First-principles data

When an O atom (neighbours Ga at 1.88 Å (which has 5 O), Zn at 2.06 Å (4 O), Zn at 2.07 Å (4 O), In at 2.21 Å (6 O); H at 2.21 Å; 2.21 Å from the defect) at interstitial H (charge 0; as H on metal; nearest metals Zn at 1.8 Å, Zn at 1.9 Å, In at 2.0 Å, Zn at 2.4 Å and Ga at 3.2 Å) in amorphous InGaZnO_x (In/Ga/Zn molar ratio 2/1/1) is calculated with LAK on r²SCAN geometries (remark: a learned potential made the glass; this form is never the stable one in HSE06), the ¹⁷O a_iso is -48.5 MHz, the ¹⁷O hyperfine tensor eigenvalue closest to zero is -30.7 MHz, the principal ¹⁷O hyperfine coupling constant of intermediate magnitude is -30.8 MHz and the ¹⁷O hyperfine principal value (largest in magnitude) is -84.0 MHz.

We ran binary-encounter-Bethe (BEB) theory on Hartree-Fock orbitals with an ωB97M-V threshold on gaseous RhF2Cl (name: chlorodifluororhodium) (remark: not checked against measurements; Hartree-Fock's electronic state may differ from DFT's) and found that its peak value of the total electron ionisation cross-section Q_ion is 8.64 Å² and its electron energy at the ionization cross section maximum is 98 eV.